According to PBE+D3(BJ), Al6 B1 Ga1 N8 in F-43m, no. 216 (remark: doubtful: it includes the strain energy of another functional's geometry) has a ΔH_mix relative to GaAl₃N₄ (P-43m) and BAl₃N₄ (P-43m) of 41.34 meV per atom.